First-principles data

compound & space group & theory & result \\
\hline
trigonal BiSnSe & P3m1 & r2SCAN+rVV10 shifted to the HSE06 gap & theoretical excess of the optical onset over the energy gap 0.20 eV; direct absorption edge (α = 10 μm⁻¹) 0.78 eV; direct-transition absorption coefficient α(589 nm) 91 per μm; ideal PCE at 0.5 μm absorber thickness (direct transitions only) 1.8 % \\
orthorhombic CsZnPdF6 & Imma & r2SCAN shifted to the HSE06 gap & theoretical excess of the optical onset over the energy gap 0.10 eV; direct absorption edge (α = 10 μm⁻¹) 3.16 eV; direct-transition absorption coefficient α(589 nm) 0.00 per μm; ideal PCE at 0.5 μm absorber thickness (direct transitions only) 6.6 % \\
monoclinic digallium triselenide & C2/m & r2SCAN+rVV10 shifted to the HSE06 gap & theoretical excess of the optical onset over the energy gap 0.33 eV; direct absorption edge (α = 10 μm⁻¹) 3.03 eV; direct-transition absorption coefficient α(589 nm) 0.15 per μm; ideal PCE at 0.5 μm absorber thickness (direct transitions only) 14.7 % \\
orthorhombic BaCe2CoN4 & Cmcm & r2SCAN shifted to the HSE06 gap & theoretical excess of the optical onset over the energy gap 0.04 eV; direct absorption edge (α = 10 μm⁻¹) 1.72 eV; direct-transition absorption coefficient α(589 nm) 22 per μm; ideal PCE at 0.5 μm absorber thickness (direct transitions only) 30.6 % \\
CsPuTe2 & R-3m & r2SCAN+rVV10 shifted to the HSE06 gap & theoretical excess of the optical onset over the energy gap 0.76 eV; direct absorption edge (α = 10 μm⁻¹) 2.42 eV; direct-transition absorption coefficient α(589 nm) 1.0 per μm; ideal PCE at 0.5 μm absorber thickness (direct transitions only) 12.0 % \\
monoclinic SrGeOsO6 & C2 & r2SCAN shifted to the HSE06 gap & theoretical excess of the optical onset over the energy gap 0.01 eV; direct absorption edge (α = 10 μm⁻¹) 1.88 eV; direct-transition absorption coefficient α(589 nm) 0.79 per μm; ideal PCE at 0.5 μm absorber thickness (direct transitions only) 24.8 % \\
monoclinic HgAu2Se2 & C2/m & r2SCAN+rVV10 shifted to the HSE06 gap & theoretical excess of the optical onset over the energy gap 0.01 eV; direct absorption edge (α = 10 μm⁻¹) 2.47 eV; direct-transition absorption coefficient α(589 nm) 2.0 per μm; ideal PCE at 0.5 μm absorber thickness (direct transitions only) 20.8 % \\
CaSi & P212121 & r2SCAN shifted to the HSE06 gap & theoretical excess of the optical onset over the energy gap 0.20 eV; direct absorption edge (α = 10 μm⁻¹) 1.45 eV; direct-transition absorption coefficient α(589 nm) 51 per μm; ideal PCE at 0.5 μm absorber thickness (direct transitions only) 23.0 % \\
rhombohedral Tl3Y3NpS8 & R-3m & r2SCAN+rVV10 shifted to the HSE06 gap & theoretical excess of the optical onset over the energy gap 0.59 eV; direct absorption edge (α = 10 μm⁻¹) 3.46 eV; direct-transition absorption coefficient α(589 nm) 0.0073 per μm; ideal PCE at 0.5 μm absorber thickness (direct transitions only) 7.5 % \\
rhombohedral CsRhF6 & R-3 & r2SCAN shifted to the HSE06 gap & theoretical excess of the optical onset over the energy gap 0.05 eV; direct absorption edge (α = 10 μm⁻¹) 2.08 eV; ideal PCE at 0.5 μm absorber thickness (direct transitions only) 6.5 % \\
triclinic Ca2CrN3 & P-1 & r2SCAN shifted to the HSE06 gap & theoretical excess of the optical onset over the energy gap 0.14 eV; direct absorption edge (α = 10 μm⁻¹) 2.46 eV; direct-transition absorption coefficient α(589 nm) 0.00 per μm; ideal PCE at 0.5 μm absorber thickness (direct transitions only) 17.4 % \\
trigonal BiRu2O6 & P-31m & r2SCAN shifted to the HSE06 gap & theoretical excess of the optical onset over the energy gap 0.05 eV; direct absorption edge (α = 10 μm⁻¹) 0.76 eV; direct-transition absorption coefficient α(589 nm) 33 per μm; ideal PCE at 0.5 μm absorber thickness (direct transitions only) 20.4 % \\